non-SCC DFTB (tight binding) predicts that 4H-silicon carbide (starting from P63mc structure 1) has a structural energy difference relative to the R3m form of 0.88 meV per atom.